{"formula": "Cs2NiF6", "sg": "Fm-3m", "xc": "HSE06", "calculated electronic band gap [eV]": 4.43}
{"formula": "KHg2AlS4", "sg": "I222", "xc": "PBEsol", "mean atomic volume [Å³ per atom]": 25.3}
{"formula": "monoclinic ThSe2Cl2", "sg": "#12", "case": "under biaxial strain of +3% in the (001) plane, other dimensions fixed", "xc": "MACE-MPA-0+D3(BJ) (machine-learned potential)", "wavenumber of the lowest-lying optical phonon at the Brillouin zone centre (negative if imaginary) [cm-1]": 44.25}
{"formula": "tetragonal Ag2ZrHf", "sg": "#99", "xc": "HSE06", "density of states N(E) averaged over approximately E_F ± 0.2 eV [states/eV per atom]": 0.461, "avg. Fermi velocity v_F [10⁵ m/s]": 5.124, "polycrystalline shear modulus in the Voigt-Reuss-Hill approximation [GPa]": 54.03, "E_Hill [GPa]": 140.2, "elastic modulus C11 [GPa]": 163.8, "elastic modulus C12 [GPa]": 91.86}
{"formula": "tetragonal Ba4SbTe2Br", "sg": "#139", "xc": "vdW-DF-cx", "calculated E_g (direct) [eV]": 0.968}
{"formula": "tetragonal Al4GaN2P3", "sg": "#119", "case": "-2.4% isotropic strain within the (001) plane", "xc": "PET-OMat-S (machine-learned potential)", "mean atomic volume [Å³ per atom]": 15.7}
{"formula": "tetragonal Pd3Sc2Mg", "sg": "#123", "case": "+3.6% uniaxial deformation along [110], cell otherwise fixed", "xc": "PBEsol", "strain energy [meV/atom]": 12.20, "axial stress under uniaxial loading (tensile positive) [GPa]": 6.108}
{"formula": "monoclinic GaInSTe", "sg": "#6", "case": "+1% isotropic strain within the (001) plane", "xc": "DSH", "calculated electronic band gap [eV]": 1.52}